CuGaAl [F-43m], start: PBEsol
functional: G₀W₀@PBEsol
G0W0 quasiparticle weight at the Fermi level (PBEsol starting point): 0.75
band narrowing at E$_F$ from PBEsol to G0W0: -7 %
occupied bandwidth from G₀W₀ on top of PBEsol: 10.96 eV

CdBiBa$_2$O$_6$ [Fm$\bar{3}$m, cubic], start: PBEsol
functional: G₀W₀@PBEsol
G0W0 quasiparticle weight at the Fermi level (PBEsol starting point): 0.53
band narrowing at E$_F$ from PBEsol to G0W0: -4 %
occupied bandwidth from G₀W₀ on top of PBEsol: 7.14 eV

BiRbO$_3$ [Pm$\bar{3}$m, cubic], start: PBEsol
functional: G₀W₀@PBEsol
G0W0 quasiparticle weight at the Fermi level (PBEsol starting point): 0.5
band narrowing at E$_F$ from PBEsol to G0W0: -10 %
occupied bandwidth from G₀W₀ on top of PBEsol: 11.68 eV